First-principles data

When a Ge substitutional on Si paired with a S substitutional on O in alpha-quartz SiO₂ (P3₂21) (q = 0) is calculated with r2SCAN, the Bader atomic charge at a single O site (distance to defect centre: 5.3 Å) is -1.63 e.
We ran r2SCAN on a Pd substitutional on Al in sapphire (Al₂O₃) (charge +1, atom: O with 3 Al at 1.89 to 2.04 Å and 1 Pd at 1.99 Å, 2.0 Å from the defect) and found that its QTAIM atomic charge of O in the ground state is -1.38 e and its shift in the QTAIM atomic charge of O from its value in the defect-free crystal is 0.29 e.